{"formula": "half-Heusler ScAuSn", "xc": "DFT-PBE", "density ρ [g/cm³]": 8.67, "energy relative to competing phases [meV atom⁻¹]": -121, "cohesive energy [eV per atom]": 4.22}